CaTi2O4 (Cmcm), Li substituting for Ti, 1 in 12 by r2SCAN+D3(BJ)+SOC → substitution energy E_sub -0.2 eV
Co8Si (110) (No. 139), 20.8 Å thick film by r2SCAN+rVV10 → total magnetic moment per atom 1.6 μB per atom
Ti5Al2CN2 (R-3m), neutral N vacancy, 40-atom cell by DFT-PBEsol → density of states within about 0.4 eV of the Fermi energy 0.465 states/eV per atom
Cd4HgZn2S7 (Cm), Sb substituting for S (site 3 of 7), 1 in 21 by DFT-HSE06 (remark: doubtful) → calculated largest energy gap near the Fermi level 0.919 eV